Computed values

MgCoGe in Pnma / r²SCAN / mean net atomic charge of Mg from Bader analysis: 1.61 e / mean net atomic charge of Co from Bader analysis: -0.59 e / mean net atomic charge of Ge from Bader analysis: -1.02 e